Computed values

We ran WC on a (110)-oriented divanadium nitride surface (I41/amd, #141) (d_slab = 4.2 Å) and found that its work function is 3.73 eV. We ran DFT-PBEsol on a (010)-oriented ZrSiN2F2 surface (Fdd2, #43) (d_slab = 7.4 Å) and found that its γ_surf is 0.96 J m-2. We ran DFT-PBE on a (010)-oriented SnSi4C2Ge3 surface (Cm, #8) (d_slab = 3.6 Å) and found that its IP is 4.75 eV. When a (001)-oriented rock-salt potassium fluoride surface (d_slab = 10.8 Å) is calculated with DFT-PBEsol, the conduction band minimum below the vacuum level is 0.70 eV.